Calculated properties

GGA-PBEsol run on Zn2CdMgS4 (#121), substitutional oxygen impurity at the sulfur site, 1 out of 20 finished: substitutional energy = -0.98 eV